First-principles data

When a neutral C vacancy defect (VC) (site 2 of 3) in SiC7 (No. 111) (-1% biaxial (001) strain, 32-atom supercell, C-rich conditions) is calculated with MS2 (remark: doubtful: it includes the strain energy of another functional's geometry), the ΔEf is 3.27 eV.

When a neutral S vacancy (site 2 of 2) in 4H-ZnS (P63mc) (under -1.5% of biaxial strain in the (0001) plane, 32-atom cell, Zn-rich) is calculated with MACE-MPA-0 (machine-learned potential), the ΔEf is 1.91 eV.

We ran MACE-MPA-0+D3(BJ) (machine-learned potential) on a neutral O vacancy defect (VO) (site 1 of 2) in magnesium zinc oxide (MgZnO2) (No. 26) (32-atom supercell, elemental reference states) and found that its ΔEf is 5.44 eV.

When neutral H in an interstitial position (H_i) in hafnium oxide (Hf6O) (No. 163) (Hf-rich environment, 42 atoms per supercell) is calculated with r²SCAN, the ΔEf is -0.28 eV.

When neutral H in an interstitial position (H_i) in NiAs-type NiBi (No. 194) (Ni-rich environment, 32 atoms per supercell) is calculated with LDA (remark: doubtful: it includes the strain energy of another functional's geometry), the ΔEf is -0.10 eV.

We ran PET-MAD-S 1.6 (machine-learned potential) on a neutral Cu vacancy defect (VCu) (next to 9 Cu and 3 P) in copper phosphide (Cu3P) (No. 165) (P-rich environment, 24 atoms per supercell) and found that its ΔEf is -0.11 eV.

When neutral Al on the In site (AlIn) (site 1 of 2) in indium gallium aluminum arsenide (In2Ga3AlAs6) (No. 6) (24-atom supercell, elemental reference states) is calculated with GGA-PBEsol (remark: doubtful), the ΔEf is -0.47 eV.

When a neutral As vacancy defect (VAs) in Mg6As2BiSb (No. 42) (30-atom supercell, elemental reference states) is calculated with r2SCAN+D4 (remark: doubtful: it includes the strain energy of another functional's geometry), the ΔEf is 3.79 eV.

We ran MACE-MPA-0 (machine-learned potential) on a neutral Ga vacancy defect (VGa) (4-fold site) in Ga2Al2GeO8 (No. 8) (26-atom supercell, elemental reference states) and found that its ΔEf is 9.17 eV.

When neutral vanadium on the Si site in A15 V3Si (No. 223) (V-rich environment, 32 atoms per supercell) is calculated with PET-OMAD-S (machine-learned potential), the ΔEf is 0.10 eV.

We ran LDA on a neutral Ge vacancy (site 3 of 4) in SnSi3Ge4 (R3m) (32-atom cell, from the pure elements) (remark: doubtful: it includes the strain energy of another functional's geometry) and found that its ΔEf is 2.45 eV.

When neutral Hf on the Ni site (HfNi) in hafnium nickel silicide (HfNi2Si2) (No. 139) (25-atom supercell, elemental reference states) is calculated with GGA-PBE (remark: doubtful: it includes the strain energy of another functional's geometry), the ΔEf is 3.14 eV.

When a neutral C-on-N antisite in Ti4Al2CN (P-3m1) (32-atom cell, from the pure elements) is calculated with GGA-PBE, the ΔEf is 1.58 eV.

When a neutral Ge-on-C antisite in Si2CGe (Pmn21) (32-atom cell, from the pure elements) is calculated with PET-MAD-S 1.6 (machine-learned potential), the ΔEf is 0.46 eV.

We ran r²SCAN on a neutral Br vacancy in K4Br3Cl (Im-3m) (32-atom cell, from the pure elements) (remark: doubtful: it includes the strain energy of another functional's geometry) and found that its ΔEf is 4.59 eV.

We ran r2SCAN+rVV10 on a neutral Te vacancy defect (VTe) (site 4 of 4) in MoSeTe (No. 8) (24-atom supercell, elemental reference states) and found that its ΔEf is 2.91 eV.

We ran GGA-PBEsol on neutral Mo on the Si site (MoSi) (site 3 of 5) in W2MoGeSi5 (No. 107) (36-atom supercell, elemental reference states) and found that its ΔEf is 3.54 eV.

We ran GGA-PBE on a neutral P vacancy (site 1 of 5) in TaNb5AsP5 (Cm) (36-atom cell, from the pure elements) (remark: doubtful: it includes the strain energy of another functional's geometry) and found that its ΔEf is 3.95 eV.

We ran GGA-PBE on neutral O in an interstitial position (O_i) in hafnium titanium boride (HfTiB2) (No. 11) (32-atom supercell, elemental reference states) and found that its ΔEf is -3.02 eV.

When a neutral Mg vacancy defect (VMg) in magnesium cadmium tin oxide (MgCdSn2O6) (No. 146) (40-atom supercell, elemental reference states) is calculated with SevenNet-l3i5 (machine-learned potential), the ΔEf is 7.75 eV.

When a neutral Si vacancy defect (VSi) in cobalt nickel silicide (CoNiSi4) (No. 123) (24-atom supercell, elemental reference states) is calculated with optB86b-vdW (remark: doubtful: it includes the strain energy of another functional's geometry), the ΔEf is 2.03 eV.

When a neutral O vacancy (next to 2 Hf) in HfZrO4 (P-4m2) (24-atom cell, from the pure elements) is calculated with GGA-PBE, the ΔEf is 5.95 eV.

We ran GGA-PBE on a neutral Al vacancy defect (VAl) in indium aluminum oxide (InAlO3) (No. 155) (40-atom supercell, elemental reference states) and found that its ΔEf is 11.29 eV.

We ran LDA on a neutral Al vacancy defect (VAl) (site 3 of 3) in aluminum gallium oxide (Al3GaO6) (No. 146) (40-atom supercell, elemental reference states) (remark: doubtful: it includes the strain energy of another functional's geometry) and found that its ΔEf is 12.63 eV.